1. Si₃C (space group P-4m2), biaxial ε∥ = +0.8%, (001) plane: M06-SX density of states within about 0.2 eV of the Fermi energy 0.036 states/eV per atom
2. CuAgAl₂C₂O₂Cl₈ (space group P1), ε_[010] = -1.5%, uniaxial: rVV10 V/N 23 Å³/atom
3. AuAsTe4 (space group C2/m), +0.75% uniaxial strain along [100]: HSE06 density of states within about 0.2 eV of the Fermi energy 0.477 states/eV per atom
4. Si2Ge3C (space group Imm2), +2.25% shear strain between [010] and [100]: r²SCAN mean nearest-neighbor separation 2.140 Å, shortest Si–neighbor distance in the first coordination shell 2.353 Å, maximum first-shell Si–neighbour separation r_max 2.398 Å
5. Ir₄Pt₂NiRhAl₄ (space group I4mm): PBEsol density of states within about 0.4 eV of the Fermi energy 0.864 states/eV per atom, GH 93.56 GPa, E_VRH 249.0 GPa, ΔH_mix relative to Ir₂PtNiAl₂ (P4mm) and Ir₂PtRhAl₂ (P4mm) 16.35 meV per atom, νH 0.331, longitudinal acoustic velocity (polycrystalline average) 5.034 km s⁻¹
6. Ba2WAlO6 (space group Fm-3m): HSE06 density of states within about 0.4 eV of the Fermi energy 0.400 states/eV per atom
7. HgZn₃S₃Te (space group P3m1): LDA (remark: doubtful: it includes the strain energy of another functional's geometry) E_form -0.5 eV/atom
8. Au₂CuAl (space group P4/mmm): PBEsol density of states within about 0.2 eV of the Fermi energy 0.268 states/eV per atom, Fermi velocity averaged over the Fermi surface 10.94 10⁵ m/s, GH 29.84 GPa, E_VRH 84.22 GPa, elastic tensor component C11 231.7 GPa, elastic tensor component C12 88.77 GPa
9. TaMo₆ (space group R-3m), biaxial ε∥ = +2%, (0001) plane: LDA density of states within about 0.2 eV of the Fermi energy 0.527 states/eV per atom, energy difference ΔE with respect to the unstrained lattice 16.52 meV per atom, direction-averaged in-plane stress σip (positive for tension) 8.354 GPa
10. ordered BeS₀.₅Se₀.₅ (space group I-42d), ε_[100] = -0.8%, uniaxial: r²SCAN wavenumber of the lowest-lying optical phonon at the Brillouin zone centre (negative if imaginary) 165.7 1/cm, lattice thermal conductivity at 300 K, averaged over x, y and z 56.74 W/(m K), phonon thermal conductivity κph in the plane normal to c at 300 K 54.98 W/(m K), c-axis κ_lat at 300 K 60.26 W/(m K), orientation-averaged phonon thermal conductivity at 300 K for isotopically pure material 68.57 W/(m K)
11. MgZn2SSe2 (space group I-4m2), +3% biaxial strain in the (100) plane, other dimensions held: PET-OMAD-S (machine-learned potential) energy difference ΔE with respect to the unstrained lattice 16.70 meV per atom, direction-averaged in-plane stress σip (positive for tension) 3.736 GPa
12. CaAl2P2 (space group R-3m): r²SCAN harmonic average of the effective mass of holes over crystal directions 0.242 m_0
13. Pb3GeO6 (space group R-3): TPSS (remark: doubtful: it includes the strain energy of another functional's geometry) E_form -1.2 eV/atom
14. YTiAu₂Ge₂ (space group P3m1): PBEsol+SOC total magnetic moment per atom 0.2 μ_B/atom
15. CaAlAsO (space group P6₃mc): PBEsol Debye temperature derived from elastic moduli 433.9 K
16. Sn₂HfSiO₈ (space group Cmmm): WC harmonic average of the effective mass of holes over crystal directions 1.846 m_0
17. eta-manganese(II) nitride, biaxial ε∥ = +1.5%, (001) plane: PBEsol V/N 9 Å³/atom
18. Ni₆AgSb (space group P-6m2): SevenNet-l3i5 (machine-learned potential) bulk modulus B 178 GPa
19. Pt2Mo-type MoNi2 (space group Immm): HSE06 wavenumber of the lowest-lying optical phonon at the Brillouin zone centre (negative if imaginary) 160.0 1/cm
20. lithium hexafluoroantimonate (space group Fm-3m): PBEsol GH 15.10 GPa, E_VRH 38.79 GPa, elastic tensor component C11 53.89 GPa, elastic tensor component C12 17.97 GPa, elastic tensor component C44 13.45 GPa
21. γ'-MoC (space group P63/mmc): HISS V/N 10 Å³/atom
22. Ge₃O₄ (space group P2₁/c), ε_[001] = +1.5%, uniaxial: r2SCAN+rVV10 V/N 13 Å³/atom
23. PbSnSe₂ (space group P4/mmm), biaxial ε∥ = +0.8%, (001) plane: BEEF-vdW (remark: without LO-TO splitting) highest phonon wavenumber at q = 0 (without LO–TO splitting) 85 1/cm
24. HfThCl₈ (space group I-4m2), biaxial ε∥ = +0.5%, (110) plane: r²SCAN energy difference ΔE with respect to the unstrained lattice 0.218 meV per atom, direction-averaged in-plane stress σip (positive for tension) 0.272 GPa